With r²SCAN with HSE06 band edges, we obtain for interstitial S in CaSc2S4 (Pnma) (remark: further charges may be stable) a zero-phonon line energy E$_{ZPL}$ for capture of a hole by the defect with charge -2 of 1.71 eV, a Franck-Condon shift d$_{FC}$ for capture of a hole by a center of charge -2 of 1.07 eV, an average vibrational quantum for hole capture by a center of charge -2 of 23 meV, a lower bound to the Huang-Rhys S factor for hole capture at a centre in charge state -2 of 46.4, a classical energy barrier for hole capture by multiphonon emission at charge -2 of 0.10 eV and a luminescence band maximum for radiative capture of a hole by the defect with charge -2 of 0.64 eV.

With r2SCAN, we obtain for TiFePt$_{2}$(112) (I4/mmm, tetragonal) (TiFePt$_{2}$-terminated, with TiFePt$_{2}$ beneath) a specific surface energy of 2.03 J m⁻².

Calculations on a dilute boron-for-germanium substitution in ordered Sn$_{0.125}$Ge$_{0.875}$ (P-43m, cubic) with r2SCAN (remark: with a chemical potential of 0.0 eV for the replaced atom) yield an E$_{sol}$ relative to the pure solute element of 1.02 eV.

With HSE06, we obtain for Ba$_{2}$Mn$_{2}$As$_{2}$O(111) (C2/m, monoclinic) (Mn-terminated, with Ba beneath, from the bulk band edges) an ionisation energy of 3.65 eV.

With r²SCAN+rVV10, we obtain for the (010) surface of Si2Se (Cmcm) (ending in Se over Si) a specific surface energy of 0.15 J m⁻².

Calculations on a boron-for-yttrium substitution in cubic yttria (Ia-3, cubic) (site 8a at 0 0 0) with r²SCAN with HSE06 band edges (remark: further charges may be stable) yield an unpaired-electron count n$_{unp}$ at a net charge of +4 of 0.00, an unpaired-electron count n$_{unp}$ at a net charge of +1 of 1 and an unpaired-electron count n$_{unp}$ at a net charge of 0 of 0.00.

With r2SCAN, we obtain for double perovskite barium magnesium tungstate(100) (Fm-3m, cubic) (O-terminated, with 2 Ba beneath, from the bulk band edges) an electron affinity χ of 0.91 eV.

With r²SCAN with HSE06 band edges, we obtain for a magnesium-for-dysprosium substitution in Dy$_{2}$OS$_{2}$ (P2$_{1}$/c, monoclinic) (site 4e at 0.08 0.14 0.32) (remark: further charges may be stable) an emission linewidth at 300 K for electron capture by the 0 charge state of 0.49 eV.

Calculations on Cd vacancy in CdSnAsP (I212121) (in the growth that favours it most) with r²SCAN+rVV10 with HSE06 band edges (remark: further charges may be stable) yield a charge-state 0 formation energy (E$_{F}$ at the VB maximum) of 2.11 eV and a charge-state -2 formation energy (E$_{F}$ at the VB maximum) of 2.77 eV.

Calculations on a chromium-for-lithium substitution in Rb$_{2}$Li$_{14}$Pb$_{3}$O$_{14}$ (Immm, orthorhombic) (site 8l at 0 0.35 0.27) with r²SCAN with HSE06 band edges yield a zero-phonon line energy E$_{ZPL}$ for capture of a hole by the defect with charge +2 of 2.05 eV, a Franck-Condon shift d$_{FC}$ for capture of a hole by a center of charge +2 of 1.02 eV, an average vibrational quantum for hole capture by a center of charge +2 of 60 meV, a lower bound to the Huang-Rhys S factor for hole capture at a centre in charge state +2 of 17.0, a classical energy barrier for hole capture by multiphonon emission at charge +2 of 0.26 eV and a luminescence band maximum for radiative capture of a hole by the defect with charge +2 of 1.03 eV.

Calculations on Ti$_{4}$GaC$_{2}$(021) (Cmcm, orthorhombic) (Ga-terminated, with Ti beneath) with r2SCAN yield a work function φ of 4.17 eV.

Calculations on the (11-20) surface of BiAlO3 (R3m) (ending in O over BiAlO) with r2SCAN yield a depth of empty surface states below the conduction band minimum of 0.17 eV and a tensile surface stress τ averaged over in-plane directions of 0.0 N/m.